At the r2SCAN level, cleavage along the (110) plane of cubic NaCl (common salt) (space group Fm$\bar{3}$m, #225) (sodium and chlorine in the top layer of each fracture surface, split between planes spaced 1.98 Å apart) (remark: on a k-mesh that may miss the band edges) shows a computed energy gap E$_{g}$ with the separation across the cleavage plane rigidly increased by 0.64 Å of 5.57 eV.
At the HSE06 level, $\mathrm{Na_{C}}$ in cubic diamond (carbon) (charge -1, spin 1, about C2v symmetry, nucleus: C with 3 C at 1.47 Å and 1 Na at 1.93 Å, 3.09 Å from the atom with the most spin, mean of 2 alike) shows an isotropic HFCC for ¹³C of 12.6 MHz, an axial component b of the carbon-13 hyperfine tensor (A∥ = a + 2b) of 7.50 MHz, a net spin within the atom's Voronoi cell of 0.119 electrons, a site-projected net spin of s character (PAW sphere) of 0.006 electrons and a PAW-sphere p spin population of the atom of 0.079 electrons.
According to B3LYP-D4/C-PCM, the first transition state in the aqueous cleavage of the Si-H bond of Si(SiH3)3-H (a cluster model of silicon) by HF (4 further explicit waters, etchant at 1 mol/L, associative path; at this point: Si-F forms and 2 H transfers) (remark: the vibrations don't confirm a saddle) has a Si–H distance to the leaving group of 1.491 angstrom, an internuclear distance of the nascent Si–F bond of 1.988 angstrom and an angle of the bond being formed to the leaving-group bond of 84 °.
According to transition-state theory on RPBE//r2SCAN+rVV10, the etch step NF3(g) → F (on 1 Al) + NF2 (on 1 O), with the surface's O-Al and O-Al formed (NF3 breaking its N-F bond) on clean α-Al$_{2}$O$_{3}$(0001) (1.37 nm² surface cell) (remark: not checked against measurements; a lower path may exist) has a log10 of the rate per empty site in s⁻¹ for gas-phase reactant at 1 Torr crossing the barrier at 25 °C of -2.2, a log10 of the rate per empty site in s⁻¹ for gas-phase reactant at 1 Torr crossing the barrier at 250 °C of -0.3 and a log10 of the rate per empty site in s⁻¹ for gas-phase reactant at 1 Torr crossing the barrier at 600 °C of 0.9.
According to PBEsol, randomly placed Ga atoms on Al sites in CuAl2 (space group I4/mcm) (6.2 per 100 lattice sites, or 9% of the Al sites) has a typical nearest-neighbour Ga–Ga separation of 3.76 angstrom, a typical interatomic distance from gallium to the closest copper atom of 2.57 angstrom, a typical interatomic distance from gallium to the closest aluminum atom of 2.66 angstrom, a typical nearest-neighbour Cu–Cu separation of 2.41 angstrom, a typical interatomic distance from copper to the closest aluminum atom of 2.55 angstrom and a typical nearest-neighbour Al–Al separation of 2.71 angstrom.
At the HSE06 level, interstitial O near the Al$_{2}$O$_{3}$/GaN(0001) interface (0.0 Å into the GaN from interface 2, the N face, (000-1), of GaN against Al2O3, bonded to 3 Ga at charge +2, bonded to 3 Al at charge -2) (remark: one site in one model; a metastable level; includes a wider rearrangement of the stack; the defect moves or rebonds away from this site; its depth differs with its charge; this method missed its lab check) shows a trap energy E$_{T}$ − E$_{V}$ for the +2/+1 transition, with respect to the GaN valence band of 1.75 eV, a trap depth below the GaN conduction band edge, +2/+1 transition of 1.46 eV, a trap energy E$_{T}$ − E$_{V}$ for the +2/+1 transition, with respect to the a-Al$_{2}$O$_{3}$ valence band of 3.19 eV, an E$_{CBM}$(a-Al$_{2}$O$_{3}$) − ε(+2/+1) of 2.25 eV, a trap energy E$_{T}$ − E$_{V}$ for the +1/0 transition, with respect to the GaN valence band of 0.95 eV and a trap depth below the GaN conduction band edge, +1/0 transition of 2.26 eV.
At the HSE06 (relaxed in HSE06) level, O interstitial in 2:1:1 (In:Ga:Zn) amorphous In-Ga-Zn oxide (remark: a learned potential made the glass; not checked against measurements, and a related check on crystals missed) shows a width (standard deviation) of the distribution over sites of VBM-referenced (0/-1) transition levels of 0.27 eV.
At the LAK on r2SCAN geometries level, an O atom (bonded to 3 Ga; 3.45 Å from the defect) at interstitial H (charge +1; as a hydroxyl; nearest metals Ga at 2.5 Å, Ga at 2.5 Å, Ga at 2.8 Å, Ga at 2.8 Å and In at 3.0 Å) in amorphous oxide with a metal composition of In:Ga:Zn = 1:4:1 (remark: such values missed their lab check; a learned potential made the glass) shows a NQCC C_Q for ¹⁷O of 6.06 MHz.
At the r2SCAN level, the ($\mathrm{V_{Mg}}$ + $\mathrm{Ga_{Mg}}$) complex in MgO (magnesium monoxide) (charge -1, atom: Ga with 6 O at 1.96 to 2.14 Å, part of the defect) shows a net Bader charge on Ga in the ground state of 1.90 e.
According to PBEsol on r2SCAN geometries, Ru migration by the interstitial mechanism in Ni3Si (space group Pm-3m) (remark: not checked against measurements; a lower path may be missing) has an in-plane migration barrier, (001) plane of 1.17 eV, an upper limit on the migration energy for diffusion in all three dimensions of 1.46 eV, a solution energy at the highest saddle point, relative to bulk Ru of 5.64 eV and an E$_{m}$ for the direct interstitial mechanism, solute never residing on a host site of 1.32 eV.
According to r2SCAN, a regular Al atom (as a self-trapping site) near the interface of amorphous Al2O3 on amorphous InGa3Zn2O8 (1.9 Å deep in the a-Al$_{2}$O$_{3}$ layer measured from interface 2, bonded to 4 O) (remark: one site in one model; shallow levels aren't counted) has a thermodynamically stable charge state for all Fermi levels in the gap of amorphous InGa$_{3}$Zn$_{2}$O$_{8}$ of 0.00 e.
At the transition-state theory on rev-vdW-DF2//r2SCAN+rVV10 level, the reaction As(CH3)3(g) → As(CH3)2* + CH3* (dissociative adsorption; As(CH3)2 goes to the As atom and CH3 to the Ga atom) at two bonded surface atoms (bare Ga and bare As) on clean (110)-oriented GaAs surface (1.35 nm² surface cell) (remark: r2SCAN+rVV10 missed its lab check on barriers; a higher saddle may lie on the way; a lower path may exist) shows a base-10 logarithm of the per-site rate (s⁻¹, per free site) of barrier crossing from the gas at 1 Torr and 400 °C of -9.6, a base-10 logarithm of the per-site rate (s⁻¹, per free site) of barrier crossing from the gas at 1 Torr and 550 °C of -7.6, a base-10 logarithm of the per-site rate (s⁻¹, per free site) of barrier crossing from the gas at 1 Torr and 700 °C of -6.2, a log10 of the surface reaction rate constant in s⁻¹, starting from the adsorbed state, at 400 °C of -3.8, a log10 of the surface reaction rate constant in s⁻¹, starting from the adsorbed state, at 550 °C of -0.7 and a log10 of the surface reaction rate constant in s⁻¹, starting from the adsorbed state, at 700 °C of 1.5.
According to LAK on r2SCAN geometries, a Zn atom (bonded to 4 O; 3.01 Å from the defect) at interstitial H (charge +1; as a hydroxyl; nearest metals Ga at 2.4 Å, Zn at 2.6 Å, Ga at 2.7 Å, Ga at 2.9 Å and Zn at 3.0 Å) in amorphous oxide with a metal composition of In:Ga:Zn = 1:3:2 (remark: such values missed their lab check; a learned potential made the glass) has a ⁶⁷Zn quadrupolar coupling constant C_Q of 17.0 MHz.
According to rev-vdW-DF2, a parallel bilayer of GaSe-type AlSe on ZrS2 in AbC CaaC stacking (sites labeled bottom to top, uppercase for anions and lowercase for cations, strained to the same lattice parameter) (remark: not checked against measurements) has an electrostatic potential jump from the vacuum below to the vacuum above of 178.4 mV.
At the HSE06 level, H interstitial in 3:1:2 (In:Mg:Zn) amorphous In-Mg-Zn oxide (remark: a learned potential made the glass; not checked against measurements; the RPA puts such levels lower in energy; some of its traps are shallow in r2SCAN, and may ionise in a larger cell) shows a site-to-site standard deviation of the +1/-1 thermodynamic transition level of 0.28 eV and a transition energy E(+1/-1), standard deviation over sites, after any downhill jump in each charge state of 0.29 eV.
According to r2SCAN, $\mathrm{Cd_{i}}$ diffusion in orthorhombic TiSi (titanium monosilicide) (space group Pnma, #62) (b < c < a) has a Bader charge of Cd in the lowest-energy configuration of -0.69 e, a Cd magnetic moment in the lowest-energy configuration of 0 μ_B, a relaxation volume in the lowest-energy state of 27.1 Å3, a minimum Cd-Si distance in the ground state of 2.39 angstrom and a minimum Cd-Ti distance in the ground state of 2.66 angstrom.
At the r2SCAN on HSE06 geometries level, $\mathrm{Mo_{Si}}$ in 3C-carborundum (3C polytype, charge 0, spin 1, about Td symmetry, nucleus: C with 3 Si at 1.87 Å and 1 Mo at 2.03 Å, 2.03 Å from the atom with the most spin, mean of 4 alike) shows a net spin within the atom's Voronoi cell of 0.037 electrons.
At the ωB97M-V/SMD//B3LYP-D4 level, the Si(OH)$_{3}$–SbH$_{2}$ cluster model of Sb-doped silicon with its Si–Sb bond cleaved by HF$_{2}$⁻ in aqueous solution (3 added explicit waters, c(etchant) = 1 mol/L, along the associative path) (remark: this method missed its lab check; the change with temperature is unreliable) shows a ΔG‡ at 80 °C (maximum rise in G from the reactants or any prior minimum) of 64.9 kJ mol⁻¹ and a log10 k (Eyring, per bond, k in s⁻¹, 80 °C, 1 M etchant) of 3.3.
At the harmonic transition-state theory on r2SCAN+rVV10//rev-vdW-DF2 level, HCOOH(ads) → CHOH(ads) + O(ads) on Ru(10$\bar{1}$5) at a C$_{2}$H$_{5}$ precoverage of 5.9 nm⁻² (surface cell area 1.35 nm²) (remark: the same calculation in rev-vdW-DF2 missed its lab check on clean surfaces' barriers; the layer rearranges into a higher form than its reference, and a lower one may exist; the layer rearranges into a lower form than its reference; the layer has a lower arrangement that the search missed; the search may have missed a lower arrangement of the layer) shows a base-10 logarithm of the per-site reverse rate constant in s⁻¹ at 300 °C and unit coverages of -1.3.
At the r2SCAN+rVV10 level, a surface Al atom (bonded to 3 N, and to N of the adsorbate; level with the adsorbate-free surface's top heavy atom) beside intact adsorbed Hf(NEtMe)4 on clean (10$\bar{1}$0) surface of AlN (coverage 0.59 × 10¹⁴ cm⁻²) (remark: partly dissociated, with a bond stretched by over 18%; at best metastable, as a reacted form is lower) shows an Al-N bond length (min) of 1.87 angstrom, a longest Al-N bond distance of 1.90 angstrom and an Al–N bond length to the adsorbate of 1.92 angstrom.
At the r2SCAN ΔSCF on r2SCAN+rVV10 geometries level, an O atom (bonded to 3 Ta of the surface) of adsorbed atomic O on adsorbate-free Ta (110) facet (coverage 0.81 × 10¹⁴ cm⁻²) shows an O 1s binding energy (referenced to the Fermi level, calibrated to one measured line) of 530.62 eV.
At the harmonic transition-state theory on rev-vdW-DF2 level, the surface reaction CH$_{2}$NH$_{2}$_ads → CHNH$_{2}$_ads + H_ads on Ti$_{5}$Si$_{3}$(0001), Si/Ti termination (remark: this method missed its lab check on barriers; the program warned about an electronic state; the barrier may be too low, as DFT didn't follow the whole path) shows a log10 of the rate constant of the forward reaction in s⁻¹ at 200 °C of 4.6, a log10 of the rate constant of the forward reaction in s⁻¹ at 300 °C of 6.2, a log10 of the rate constant of the forward reaction in s⁻¹ at 400 °C of 7.3 and a base-10 logarithm of the per-site reverse rate constant in s⁻¹ at 300 °C and unit coverages of -1.2.
At the r2SCAN ΔSCF on r2SCAN+rVV10 geometries level, a Si atom (bonded to 3 H and N, and to O of the surface) of intact adsorbed trisilylamine on clean monoclinic ZrO$_{2}$($\bar{1}$11) slab (coverage 0.75 × 10¹⁴ cm⁻²) (remark: not checked against measurements; at best metastable, as a reacted form is lower) shows a chemical shift of the silicon 2p3/2 binding energy relative to silicon bound to 3 H and N in SiH$_{3}$(NSi$_{2}$H$_{6}$) vapour of -1.46 eV, an initial-state Si 2p3/2 CLS vs. Si bonded to 3 H and N in gas-phase SiH$_{3}$(NSi$_{2}$H$_{6}$) of 0.17 eV and a ΔE$_{FS}$ for Si 2p3/2 relative to Si bonded to 3 H and N in gaseous SiH$_{3}$(NSi$_{2}$H$_{6}$) of -1.63 eV.
According to harmonic transition-state theory on r2SCAN+rVV10//rev-vdW-DF2, CH$_{3}$CH(CH$_{3}$)OH(ads) → CH$_{3}$CH(CH$_{2}$)OH(ads) + H(ads) on Mo(110) at a CO precoverage of 10.7 nm⁻² (surface cell area 1.12 nm²) (remark: the same calculation in rev-vdW-DF2 missed its lab check on clean surfaces' barriers; may be too fast, as any rise to the separated fragments isn't counted) has a log10 of the rate constant of the forward reaction in s⁻¹ at 200 °C of 3.0, a log10 of the rate constant of the forward reaction in s⁻¹ at 300 °C of 4.2, a log10 of the rate constant of the forward reaction in s⁻¹ at 400 °C of 5.0 and a log10 of the probability of reaction per impinging gas molecule at 300 °C, provided the layer does not block it of -9.6.
According to r2SCAN, the ($\mathrm{V_{O}}$ + $\mathrm{Ca_{Ga}}$) complex in monoclinic gallium sesquioxide (4 O around the Ga site (mean 1.84 Å) and 3 Ga around the O site (mean 1.91 Å), M = 2 μ_B for charge +3, 1 μ_B for charge +2) (remark: one charge would lose its carrier to a band; this method missed its lab check) has a transition level ε(3+/2+) measured from the VBM of -0.40 eV and a transition level ε(3+/2+) measured down from the CBM of 3.42 eV.
According to r2SCAN with a full core hole, an O atom (neighbours In at 2.08 Å (which has 5 O), In at 2.13 Å (6 O), In at 2.27 Å (6 O), In at 2.47 Å (7 O)) in amorphous In-Ga oxide (In:Ga = 2:1) (defect-free, quenched sample 8, 1 eV broadening, energy scale calibrated to ZnO's measured peak) (remark: such values missed their lab check; a learned potential made the glass) has a rising-edge energy at 0.25 Mb in the O K-edge absorption spectrum of 531.46 eV, a center of mass of the O K-edge XAS spectrum between 528 and 548 eV of 538.23 eV, an O K-edge XAS peak position (1st of 3 peaks) of 533.3 eV, an energy position of oxygen K-edge XANES peak 2 of 3 of 536.8 eV and an oxygen K-edge NEXAFS peak position (3rd peak out of 3) of 547.3 eV.
At the transition-state theory on RPBE with r2SCAN+rVV10's prefactor level, a single Ag adatom at a close-packed step of Ir(100) (remark: the same calculation in r2SCAN+rVV10 missed its lab check on barriers) shows a hop frequency per pathway on the terrace at 25 °C of 1.1e+06 s⁻¹, a hop frequency per pathway on the terrace at 100 °C of 2e+07 s⁻¹, a hop frequency per pathway on the terrace at 250 °C of 5.7e+08 s⁻¹ and a hop frequency per pathway on the terrace at 400 °C of 3.6e+09 s⁻¹.
According to r2SCAN on HSE06 geometries, the ($\mathrm{Zn_{Sn}}$ + $\mathrm{N_{O}}$) complex in rutile tin(IV) oxide (space group P4$_{2}$/mnm, #136) (charge -2, spin 1/2, about C2v symmetry, nucleus: Sn with 5 O at 2.07 to 2.10 Å and 1 N at 2.08 Å, 2.08 Å from the atom with the most spin, mean of 2 alike) (remark: the isotropic part lacks core polarization) has an isotropic component of the tin-119 hyperfine tensor of 563 MHz and an A$_{dip}$(¹¹⁹Sn) (A∥ = A$_{iso}$ + 2A_dip) of 11.3 MHz.
According to r2SCAN+rVV10, a shorted capacitor of wurtzite Al0.67Sc0.33N (0001) between Mo(110) electrodes (8 cation planes thick, ordered alloy with zigzag chains of the rarer cation, bcc Mo strained to fit the film, single domain, with Si in place of all the outermost cations at its top interface, polarized toward the top interface) (remark: not checked against measurements) has a change in electron barrier height at the top interface relative to the stoichiometric interface of 0.62 eV.
At the DD-PBE0 on HSE06 geometries level, Ag on Hf's site in HfZrO4 (space group Pc) (polar orthorhombic phase, Hf and Zr in alternate (001) planes, charge 0, spin 1/2, about C1 symmetry, nucleus: Zr with 7 O at 2.02 to 2.27 Å, 2.1 Å from the atom with the most spin) shows a net spin within the atom's Voronoi cell of -0.014 electrons.
According to r2SCAN, a Zn atom (bonded to 5 O; 2.48 Å from the defect) at interstitial H (charge -1; as a hydroxyl; nearest metals Ga at 2.3 Å, Zn at 2.5 Å, In at 2.6 Å, Ga at 3.1 Å and In at 3.1 Å) in amorphous oxide with a metal composition of In:Ga:Zn = 2:3:1 (remark: such values missed their lab check; a learned potential made the glass; metals trap two of the electrons, and in HSE06 such forms are almost never as stable as charge +1; includes a lasting rearrangement of the glass) has a ⁶⁷Zn quadrupolar coupling constant C_Q of 30.6 MHz and a quadrupole asymmetry parameter η of 0.17.
At the rev-vdW-DF2//r2SCAN+rVV10 level, the etch step *Zn + *OH + HI(g) → *Zn-I + H2O(g) (HI turning OH into H2O) on hydroxylated wurtzite ZnO(0001), with 5.6 bridging OH per nm² (1.08 nm² cell) (remark: not checked against measurements; a better way to the gas may need less; the polar slab has an unscreened field) shows an E$_{des}$ of the gaseous product of 1.02 eV.